derived from the RPA on the volume (on r2SCAN's orbitals) predicts that orthorhombic AlMgON [Pca21] has a density calculated in the random-phase approximation of 3.01 g/cm³.